{"formula": "clean NiSi(010) slab (Miller indices referred to the Pnma cell with b shortest)", "case": "C atom (in CH3; bonded to 3 H, and to Si of the surface) of reacted AlMe3 (split into C2H6Al (on Ni and Si) and CH3 (on Si)), surface coverage 0.89 nm⁻²", "xc": "RPBE ΔSCF on r2SCAN+rVV10 geometries", "remark": "not checked against measurements; the thin slab distorts; the surface is metastable, as it has a lower form; other products may be lower", "core-level C 1s binding-energy shift (relative to C bonded to 3 H and Al in gaseous AlMe3, after adding the adsorbate-free surface's work function) [eV]": -1.31}
{"formula": "subsurface F migration toward the (111) surface of Cu", "case": "fluorine at 2.0 atoms/nm², resurfacing from the most favorable site at most 2.15 Å deep to the most favorable surface site", "xc": "rev-vdW-DF2 + harmonic transition-state theory", "remark": "not checked against measurements; almost no barrier, so only a formal rate", "log10 of the rate constant in s⁻¹ (200 °C)": 12.9, "log10 of the rate constant in s⁻¹ (300 °C)": 12.9, "log10 of the rate constant in s⁻¹ (400 °C)": 12.9}
{"formula": "monoclinic ZrO₂", "sg": "P2₁/c", "case": "Os incorporated on the Zr sublattice, net spin moment: 0 μB for charge -2, 1 μB for charge -3, metastable defect configuration for charge -2", "xc": "hybrid DFT (HSE06)", "remark": "a lower electronic state was found; one charge is never the lowest (negative U)", "mass-weighted displacement ΔQ between the charge states (-2/-3) [amu^½ Å]": 2.37, "largest displacement of an atom between the charge states (-2/-3) [Å]": 0.13}
{"formula": "β-Ga2O3", "sg": "C2/m", "case": "Ta on Ga's site, charge +2, on the Ga site with 6 O at 1.94 to 2.07 Å, atom: Ga with 6 O at 1.90 to 2.18 Å, 3.1 Å from the defect", "xc": "DFT (r2SCAN)", "Bader charge of Ga (ground state) [e]": 2.00, "change in the Bader charge of Ga (from the perfect crystal) [e]": 0.00}
{"formula": "bare amorphous InGaZnO4", "case": "surface O atom (bonded to Ga, and to Si of the adsorbate; 0.2 Å below the adsorbate-free surface's top heavy atom) beside reacted SiCl4 (split into Cl3Si (on O and Zn) and Cl (on Ga)), coverage 0.86 per nm²", "xc": "r2SCAN on r2SCAN+rVV10 geometries", "remark": "one small patch, and a learned potential made the glass; other products may be lower", "Bader charge of O (ground state) [e]": -1.45, "Bader charge of O (with the core hole, counting its charge) [e]": -0.84}
{"formula": "gas-phase reaction AlH(CH3)I → Al(CH3) + HI", "xc": "ωB97M(2)//PBE0-D3(BJ)", "remark": "the same calculation in ωB97M-V missed its lab check", "reaction enthalpy at 298 K [kJ/mol]": 258.2}
{"formula": "amorphous TiO₂ surface with an OH density of 4.1 nm⁻²", "case": "reaction [C4H10O3P]H* + HfCl4 → [C4H10O3P]HfCl3* + HCl at a full inhibitor layer of butylphosphonic acid (bound by BuPO3H2 + OH* → PC4H10O3* + H2O; 3.4 per nm²), less one molecule per cell,, surface cell area 1.46 nm², p = 10 Pa", "xc": "transition-state theory on ωB97M-V//r2SCAN+rVV10", "remark": "not checked against measurements; an unconfirmed saddle; one patch of a glass that a learned potential made; the reference layer relaxed to a lower form; the separated products may be too high; with estimated vibrations", "log10 of the net rate per site in s⁻¹, ignoring competing reactions (150 °C)": 4.0, "log10 of the net rate per site in s⁻¹, ignoring competing reactions (250 °C)": 4.1, "log10 of the net rate per site in s⁻¹, ignoring competing reactions (350 °C)": 4.1}
{"formula": "AlN(10-10), with one NH2 on each top Al and one H on each top N", "case": "reaction N-AlMe2* + H → N-AlMe(CH2)* + H2 (hydrogen abstraction by a radical; following N-H* + AlMe3 → N-AlMe2* + CH4; the grafted Al is bonded to one N and one NH2 of the surface), 0.93 nm² cell", "xc": "transition-state theory on HSE06-D3(BJ)//r2SCAN+rVV10", "remark": "not checked against measurements", "log10 of the rate of crossing the barrier in s⁻¹ (from the gas at 1 Torr, per free site, 100 °C)": 3.3, "log10 of the rate of crossing the barrier in s⁻¹ (from the gas at 1 Torr, per free site, 200 °C)": 3.7, "log10 of the rate of crossing the barrier in s⁻¹ (from the gas at 1 Torr, per free site, 300 °C)": 4.0, "log10 of the rate of crossing the barrier in s⁻¹ (from the gas at 1 Torr, per free site, 400 °C)": 4.1}
{"formula": "interstitial molecular O₂ in amorphous In-Ga-Zn-O with In:Ga:Zn of 5:1:6", "case": "at a site beside a void where it rests at charge 0 as a triplet O2 molecule, with O bonded to Zn at 2.41 Å, and O bonded to Zn at 2.44 Å, Zn at 2.47 Å, Fermi level at the conduction band minimum, against O2 gas", "xc": "HISS", "remark": "a learned potential made the glass; not checked against measurements, and a related check on crystals missed; without dispersion; one site in one model", "formation energy (charge 0) [eV]": 1.28, "formation energy (charge -1) [eV]": 0.15, "formation energy (charge -2) [eV]": -0.20}
{"formula": "bond-breaking step MoCl₄* → MoCl₃* + Cl* on oxygen-precovered molybdenum (110), 10.7 O nm⁻²", "case": "periodic surface cell of 1.12 square nanometres", "xc": "harmonic transition-state theory on RPBE//rev-vdW-DF2", "remark": "the layer has a lower arrangement that the search missed; may be too fast, as any rise to the separated fragments isn't counted", "log10 of the reaction probability per collision from the gas (300 °C, if the layer doesn't block it)": -4.6}
{"formula": "the gas-phase dissociative ionization e⁻ + FeCpH(CO) → FeH(CO)⁺ + Cp + 2 e⁻", "xc": "ωB97M-V//ωB97X-D3(BJ)", "remark": "not checked against measurements", "thermochemical threshold energy at 0 K [eV]": 10.78}
{"formula": "SbEt3 adsorbed on α-cristobalite SiO2(101) with 4.9 single silanols per nm²", "case": "molecularly adsorbed at 0.61 per nm²", "xc": "r2SCAN+rVV10", "net Bader charge on the adsorbate [e]": 0.09, "vacuum level shift on adsorption [eV]": -0.29}
{"formula": "diamond cubic Si", "sg": "Fd-3m", "case": "interstitial Mo, charge +1, spin 1/2, about C3v symmetry, nucleus: Si with 4 Si at 2.34 to 2.35 Å, 4.83 Å from the atom with the most spin", "xc": "PBEsol on HSE06 geometries", "remark": "sensitive to the k-mesh", "net spin on the atom (in its Voronoi cell) [electrons]": 0.027}
{"formula": "CdTe", "sg": "F-43m", "case": "Cu on Cd's site at the intrinsic stacking fault on (111), charge -1", "xc": "DFT (r2SCAN)", "remark": "not checked against measurements", "segregation energy (on the site nearest the fault plane, negative if bound, from the side of the polar fault on which the guest's energy is lower) [eV]": 0.039, "segregation energy (on the lowest site near the fault, negative if bound, from the side of the polar fault on which the guest's energy is lower) [eV]": 0.023}
{"formula": "Be/O co-substituted zinc-blende GaN with cation-site Be and anion-site O fractions of 8.33% and 8.33% respectively", "case": "unstressed, disorder represented by a single Ga₄₄Be₄N₄₄O₄ quasirandom cell", "xc": "DFT (PBEsol)", "remark": "not checked against measurements", "energy relative to the wurtzite phase [meV per formula unit]": 5.4}
{"formula": "gaseous pentacarbonyliron (Fe(CO)5)", "case": "Fe atom (bonded to 5 C), isolated molecule", "xc": "RPBE ΔSCF on r2SCAN+rVV10 geometries", "remark": "its calibration, in a metal, may not carry over; less sure for a transition metal in a compound", "core-level Fe 2p3/2 binding energy (from the vacuum level, calibrated to one measured line) [eV]": 715.94}